DFT results

With r2SCAN, we obtain for Ga2O2Ti (space group P21) a net spin moment of 0.00 Bohr magnetons per atom.
With r2SCAN+rVV10, we obtain for CdK4O3 (space group Imm2) a net spin moment of 0.00 Bohr magnetons per atom.
Calculations on tellurium disulfide (space group C2) with r2SCAN+rVV10 yield a net spin moment of 0.00 Bohr magnetons per atom.
With r2SCAN+rVV10, we obtain for GaO6SbTi (space group P212121) a net spin moment of 0.00 Bohr magnetons per atom.
With r2SCAN, we obtain for CNb3 (space group I4/mmm) a net spin moment of 0.00 Bohr magnetons per atom.
With HSE06+D3, we obtain for Cu2OsTeTi8 (space group P-1) a net spin moment of 0.00 Bohr magnetons per atom.
With r2SCAN, we obtain for N5NbNiTi2 (space group C2/m) a net spin moment of 0.00 Bohr magnetons per atom.
Calculations on AlP3SiZn (space group Cm) with LAK yield a net spin moment of 0.00 Bohr magnetons per atom.
With r2SCAN+U, we obtain for CuHfNiO4 (space group P1) a net spin moment of 0.00 Bohr magnetons per atom.
Calculations on AuFr (space group Pm-3m) with r2SCAN yield a net spin moment of 0.00 Bohr magnetons per atom.
Calculations on Mg2NbN3 (space group Cc) with r2SCAN yield a net spin moment of 0.00 Bohr magnetons per atom.
Calculations on AlFeO5Sr2 (space group Ima2) with r2SCAN+U yield a net spin moment of 0.00 Bohr magnetons per atom.
Calculations on InNZr (space group P-4m2) with r2SCAN yield a net spin moment of 0.00 Bohr magnetons per atom.
With PBEsol, we obtain for Be3FePd2 (space group P4/mmm) (remark: the magnetic order is undecided) a net spin moment of 0.00 Bohr magnetons per atom.
With r2SCAN, we obtain for BBe3Si2Zr3 (space group P-62m) a net spin moment of 0.00 Bohr magnetons per atom.
With r2SCAN+rVV10, we obtain for Hf2NPSe (space group R-3m) a net spin moment of 0.00 Bohr magnetons per atom.
With r2SCAN+U, we obtain for Cu8GeO16Si3 (space group P-4m2) a net spin moment of 0.00 Bohr magnetons per atom.
With r2SCAN+rVV10, we obtain for Sr4MgAs8O24I2 (space group P-3) a net spin moment of 0.00 Bohr magnetons per atom.
Calculations on Rb3CaY3Te7 (space group R3m) with r2SCAN+rVV10 yield a net spin moment of 0.00 Bohr magnetons per atom.
With r2SCAN, we obtain for B8Fe3Mn (space group Pm) (remark: the magnetic order is undecided) a net spin moment of 0.08 Bohr magnetons per atom.
Calculations on tantalum dioxide (space group Fm-3m) with r2SCAN yield a net spin moment of 0.33 Bohr magnetons per atom.
With r2SCAN, we obtain for O12Tc3Ti (space group R3m) a net spin moment of 0.00 Bohr magnetons per atom.
Calculations on Mn2MoO6 (space group P2/c) with r2SCAN+U yield a net spin moment of 0.89 Bohr magnetons per atom.
With r2SCAN+rVV10, we obtain for Ag2InO6Sb (space group P-1) (remark: the magnetic order is undecided) a net spin moment of 0.01 Bohr magnetons per atom.
With r2SCAN, we obtain for MgMnO2 (space group R-3m) a net spin moment of 0.00 Bohr magnetons per atom.
Calculations on N2Sc4Zr (space group P-3m1) with r2SCAN (remark: the magnetic order is undecided) yield a net spin moment of 0.09 Bohr magnetons per atom.
Calculations on BeCu3O5Zn (space group P42mc) with HSE06 yield a net spin moment of 0.10 Bohr magnetons per atom.
Calculations on GdV (space group P-3m1) with r2SCAN (remark: the magnetic order is undecided) yield a net spin moment of 4.03 Bohr magnetons per atom.
Calculations on MoNi2O5 (space group I41/amd) with r2SCAN yield a net spin moment of 0.00 Bohr magnetons per atom.
With r2SCAN+U, we obtain for AuCrF3 (space group P1) (remark: the magnetic order is undecided) a net spin moment of 0.00 Bohr magnetons per atom.
Calculations on Cs3Ge4Li (space group Pnma) with HSE06 yield a net spin moment of 0.00 Bohr magnetons per atom.
Calculations on HfKTe4TiTl (space group P2/m) with r2SCAN yield a net spin moment of 0.01 Bohr magnetons per atom.